ScSr2BiO6 (Imm2); optB86b-vdW (remark: doubtful); electron effective mass m* 0.53 m_e
WMo3S8 (P-6m2), +1% biaxial strain in the (0001) plane; optB88-vdW (remark: doubtful); electron effective mass m* 0.66 m_e
O4ScTa (Cmc2_1), at 5 GPa; GGA-PBE (remark: doubtful); electron effective mass m* 2.11 m_e
LiCaBi (F-43m); revPBE; electron effective mass m* 0.14 m_e
HfGeO4 (Pmn21); GGA-PBEsol; electron effective mass m* 0.36 m_e
GaTiTaO6 (P42nm); GGA-PBE; electron effective mass m* 1.03 m_e
MgZrO3 (P4mm); SCAN; electron effective mass m* 0.46 m_e
AlGa2InO6 (R3), -2.25% strain along [1-100], no Poisson relaxation; DFT-LDA; electron effective mass m* 0.28 m_e